B2GP-PLYP-D3(BJ)//ωB97X-D3(BJ) run on gas-phase dissociative electron attachment e⁻ + NbMe2 → NbMe + CH3⁻ (remark: not checked against measurements) finished: thermochemical threshold Eth(0 K) = 2.86 eV
ωB97M-V//r2SCAN+rVV10 run on clean InP(110), reaction Be (adatom) + In (top layer) → Be (top layer) + In (adatom) (an adatom's exchange into the top layer), 1.47 nm² cell (remark: not checked against measurements) finished: ΔE‡ = 0.59 eV, backward reaction barrier = 1.80 eV
rev-vdW-DF2 with HSE06 band edges run on monoclinic zirconium oxide in P21/c, no. 14, Na_{Zr} center, μi = μi(pure element) for every species (remark: an unsure finite-size correction; not checked against measurements) finished: ΔHf (EF = E_VBM + Eg/2) = 7.33 eV, thermodynamically stable charge state at EF = E_VBM + Eg/2 = -3 e
B3LYP-D4/C-PCM with 12 explicit outer waters run on [Si(C2H4NO2)(OH)5]²⁻ dissolved in water, octahedral, singlet, ligand bound by 1 amine N; ligand, in any protonation state: glycinate finished: avg. d(Si–N_amine) = 2.092 Å, mean Si–O(hydroxo) distance = 1.770 Å, H-bond count with outer waters (solute as donor) = 1, number of hydrogen bonds accepted from outer-sphere water molecules = 9
B3LYP-D4/C-PCM run on TS1 structure for attack of HF on Si(OH)2F-OSiH3 (a molecular model of SiO2) leading to Si–O cleavage in water, 3 further explicit waters, etchant at 1 mol/L, associative path; at this point: Si-F forms and 2 H transfers finished: Si(central)–O(leaving) bond length = 1.626 Å, imaginary frequency (absolute value) = 191 cm⁻¹, silicon–fluorine separation along the forming bond = 2.235 Å, entering group–reaction centre–leaving group angle = 84 deg
PBEsol ΔSCF on r2SCAN geometries run on magnesia, B_{Mg} center, charge -1, atom: B with 1 O at 1.36 Å, part of the defect (remark: such values missed their lab check, which had only other elements) finished: ΔEB(B 1s) relative to B_Mg (q = +1) = -3.58 eV
rev-vdW-DF2 run on a 4-atom Cu cluster on bare α-Al2O3(0001), unreacted with the surface (remark: the same calculation in r2SCAN+rVV10 missed its lab check; the flat form isn't level) finished: energy of the heaped or upright form less the flat-lying form = 0.40 eV
r2SCAN-D4//ωB97X-D3(BJ) run on gaseous ZrMe(OMe), name: methoxo(methyl)zirconium (remark: the singlet is spin-contaminated, so the true gap may differ much; a ground state's spin is unsure) finished: electronic energy of the singlet state with respect to the triplet state = 0.05 eV
B2GP-PLYP-D3(BJ)//ωB97X-D3(BJ) run on gas-phase EI fragmentation pathway ZrCl4(NH3) + e⁻ → ZrCl3(NH3) + Cl⁺ + 2e⁻ (remark: not checked against measurements) finished: thermochemical threshold Eth(0 K) = 17.72 eV
ωB97M-V without VV10//ωB97X-D3(BJ) run on gaseous SbCl4, name: antimony tetrachloride (remark: not checked against measurements) finished: rotationally averaged electronic polarisability in the static limit = 15.8 Å3
DFT (r2SCAN) run on LN in R3c, no. 161, LiNbO3 structure, under uniaxial tensile stress along [10-11] (remark: past the first instability in r2SCAN) finished: strain energy at 9.4% tensile strain = 39.7 meV per atom
a collision-limit estimate on ωB97M-V//PBE0-D3(BJ) run on gas-phase reaction BiMe2(NCO) → BiMe2 + NCO (remark: not checked against measurements) finished: upper bound on log10(k∞/s⁻¹) at 200 °C = -15.9, upper bound on log10(k∞/s⁻¹) at 300 °C = -10.0, upper bound on log10(k∞/s⁻¹) at 400 °C = -5.8
DFT (r2SCAN) run on amorphous Ga2O3, O atom (bonded to 3 Ga; 3.28 Å from the defect) at an O vacancy holding two H (charge +2; as one H on metal and a hydroxyl; the missing O was bonded to 3 Ga; nearest metals Ga at 1.8 Å, Ga at 1.9 Å, Ga at 2.2 Å, Ga at 2.8 Å and Ga at 2.9 Å) (remark: such values missed their lab check; a learned potential made the glass) finished: C_Q(¹⁷O) = 6.19 MHz, quadrupole asymmetry parameter η = 0.35
DFT (LDA) run on Hf-substituted perovskite SrTiO3 (1 Hf on Ti sites per 4 formula units), pseudomorphic (001) layer, equibiaxial strain -1%, crystal symmetry P1, pseudocubic axis convention a ≤ b (remark: the same calculation in r2SCAN+rVV10 missed its lab check; functionals give different space groups; for one orientation of the dopants; the cell is polar, so this may be a frozen ferroelectric's response; r2SCAN+rVV10 missed a lab check of how strain shifts anatase's soft mode; omits the quantum motion that keeps real SrTiO3 non-polar) finished: ω_soft (E ∥ a) = 85 cm⁻¹, soft phonon frequency for polarization along b = 85 cm⁻¹, soft-mode frequency ωs in the c direction = 174 cm⁻¹, soft-mode fraction of the ionic dielectric constant along a = 0.29, Δε_soft/ε_ion along b = 0.39, ratio of the soft-mode dielectric strength to the ionic permittivity along c = 0.25
transition-state theory on rev-vdW-DF2//r2SCAN+rVV10 run on TiN(111) with θ(O) = 1 at the next N sites and θ(H) = 1/3 on top of the O, bis(ethylcyclopentadienyl)ruthenium adsorbed, lateral cell area 0.93 nm², under 10 Pa of gas (remark: not checked against measurements; crowded by its periodic images) finished: base-10 logarithm of the equilibrium fractional coverage of the intact adsorbate at 250 °C, without reactions = -3.8
r2SCAN+rVV10 run on Rh grown pseudomorphically on V(110) (remark: this method missed its lab check on wetting; the program warned about an electronic state; the slab's magnetism may be an artefact) finished: formation energy per atom of monolayer 1 relative to the unstrained bulk metal (negative = wetting) = -0.78 eV, Δγ = (EML/sub − E_sub − N E_bulk)/A = -1.99 J/m^2, average energy per atom to desorb the whole first monolayer as free atoms = 6.56 eV